{"compound": "missing Si atom close to the HfSiO4/Si(001) heterointerface", "system": "8.6 Å into the Si from interface 1, the upper (001) face of Si against HfSiO4, at a site bonded to 4 Si", "method": "HISS", "remark": "one site in one model; the defect moves or rebonds away from this site; not converged with the cell's size; the same calculation in HSE06 missed its lab check", "E_t − E_v (0/-1), Si [eV]": 0.82, "E_t − E_v (-1/-2), Si [eV]": 1.41}
{"compound": "O vacancy close to the Si(111)/SiO2 interface", "system": "2.5 Å into the amorphous SiO2 from interface 2, at a site bonded to 2 Si", "method": "HISS", "remark": "one site in one model; one charge is only metastable; the carrier is trapped on other atoms nearby; its rebonding leaves an atom further out short of a bond; the defect moves or rebonds away from this site; the same calculation in HSE06 missed its lab check", "E_t − E_v (+1/0), Si [eV]": -2.13}